PET-MAD-S 1.6 (machine-learned potential) run on In4TeS3 in C2/m, monoclinic, Cm order with 50% unlike pairs finished: incompressibility = 27 GPa
TASK run on NiPt2Hf3Si3 in P3m1, trigonal finished: calculated E_g (direct) = 1.679 eV
PET-OMAD-S (machine-learned potential) run on ZrAuSn in P-6m2 finished: incompressibility = 118 GPa
HSE06+D3 run on Sn2ZrS4Se2 in Cm, monoclinic, +1.6% uniaxial strain along [010] finished: a = 13.80 Å, b = 3.762 Å, c = 9.034 Å, density ρ = 4.551 g/cc, average nearest-neighbor distance = 2.567 Å, shortest bond length from Se to its first coordination sphere = 2.653 Å
r2SCAN meta-GGA run on Hf3Zr2WN6 in P3m1 finished: incompressibility = 279 GPa
rev-vdW-DF2 run on CuYP2S6 in P-31c, trigonal finished: formation energy from the elements = -0.79 eV/atom
mBEEF run on Co2W5CrMo4 in C2/m, monoclinic, on the lattice of Mo4Mn5CrCo2 finished: density of states within about 0.4 eV of the Fermi energy = 0.845 states/eV per atom
DFT (PBEsol) run on Al4Au3IrTa4 in Amm2, orthorhombic, at 10 GPa finished: density of states within about 0.4 eV of the Fermi energy = 0.522 states/eV per atom
DFT (PBEsol) run on Li2O8IBr in I-4m2, tetragonal finished: C11 = 49.41 GPa, C12 = 16.04 GPa, C13 = 33.54 GPa, C33 = 37.80 GPa, C44 = 7.75 GPa
MACE-MPA-0 (machine-learned potential) run on Ni2Pd9Se in P4/mmm, tetragonal finished: arithmetic mean of the Voigt and Reuss shear moduli = 41.10 GPa, E_VRH = 112.6 GPa, C11 = 181.6 GPa, C12 = 130.3 GPa, C13 = 125.9 GPa, C33 = 171.3 GPa
DFT (PBEsol) run on AlRuRh in Fmmm, orthorhombic finished: density ρ = 8.925 g/cc, average nearest-neighbor distance = 2.413 Å, a = 5.168 Å, b = 7.085 Å, c = 9.389 Å, average distance from the Ru site to its 9 nearest neighbors = 2.710 Å
rev-vdW-DF2 run on Mo2SnS8 in P-3m1, trigonal finished: density of states within about 0.4 eV of the Fermi energy = 0.550 states/eV per atom